Computed values

r2SCAN, harmonic gives tetragonal Ca2HgZnS4 (calcium mercury zinc sulfide) in I-42m (element: Zn) an RMS displacement of Zn along one axis at 298 K (r2SCAN) of 0.137 Å.
DFT (PBEsol) predicts that Li5Ag in C2/m has an ω_ln of 15.8 meV, an intrinsic London penetration depth of 41 nm, a ξ_0 (clean limit) of 3646 nm and a λ × mean-squared phonon energy of 232 meV².
hybrid DFT (HSE06) gives Rb2TiSi3O9 in P63/m a calculated electronic band gap of 5.12 eV.
phonons alone in r2SCAN, at 300 K gives ScTi2N2 in C2/m (spin-orbit: if heavy) a phonon-limited electrical resistivity at 300 K (r2SCAN, including any spin-orbit correction) of 38.60 μΩ·cm and a r2SCAN electron mean free path at 300 K, including any spin-orbit correction of 7.2 nm.
isotropic Eliashberg theory in r2SCAN predicts that hexagonal ScNbGaC (scandium niobium gallium carbide) in P63mc has a r2SCAN superconducting transition temperature from isotropic Eliashberg theory of 0.0 K.
r2SCANh predicts that tetragonal Ag2BInSe4 in I-4 has a calculated min. direct gap of 1.68 eV, a calculated energy gap including spin-orbit interaction of 1.54 eV, a volumetric mass density of 5.83 g/cm³ and an energy above the lowest-energy combination of other phases of 29 meV/atom.
G₀W₀@r2SCAN gives orthorhombic NaO3Ta in Pnma (against: water) a calculated E_g^G₀W₀ of 4.62 eV. Experiment gives NaO3Ta (Pnma) a band gap of 4.0 eV (perovskite, approximate).
r2SCAN+rVV10 gives trigonal In2Sb2Se5 in P-3m1 a hyperbolic bandwidth of 0.00 eV, a C* value in CIELAB colour space of 5, a lightness index L* of 75, an a* (+ red, − green) of 5, a CIE b* of 0.0 and a minimum principal-axis plasma energy ħω_p,min of 1.42 eV.
DFT (r2SCAN) gives the (10-10) surface of Sc6FeSb2 in P-62m an electron work function of 3.28 eV.
r2SCAN+rVV10 predicts that Nd2CdO2Se2 in P42/nmc (remark: 4f moments left out) has a net magnetization of 0.00 Bohr magnetons per atom.
DFT (r2SCAN) gives tetragonal ZnBeTe2 (zinc beryllium telluride) in P-4m2 a r2SCAN-BTE phonon thermal conductivity at 300 K, maximised over all directions of 21.27 W/mK.
AMSET without the carriers' screening of phonons (r2SCAN's bands fitted to HSE06's, without spin-orbit coupling) gives cubic PtSnSe (platinum tin selenide) in P213 (temperature: 600, bands: hse06, carriers: holes, doping: 19) a relative contribution of polar optical phonons to hole scattering in the pure crystal at 600 K of 87 %, an intrinsic hole–polar-phonon scattering rate at 600 K of 31.7 per ps, a σ (p = 10¹⁹ cm⁻³, 600 K, AMSET) of 210 S/cm and an AMSET-predicted Seebeck coefficient α at n_h = 10¹⁹ cm⁻³ and T = 600 K of 449 μV K⁻¹.